Task: estimate the DFT-r2SCAN result for manganese incorporated on the magnesium sublattice in trigonal Mg3Ru3Ga2B (No. 157) (1-in-9 replacement).
Answer: ΔE_sub -0.33 eV

Task: estimate the DFT-r2SCAN result for selenium incorporated on the sulfur sublattice in tetragonal Sc2InS4 (No. 141) (1-in-16 replacement).
Answer: lattice parameter along the a axis 7.668 Å, cell parameter along the c axis 10.85 Å, average distance from the dopant site to its 4 nearest neighbors 2.687 Å and relative change in volume per atom 1.149 %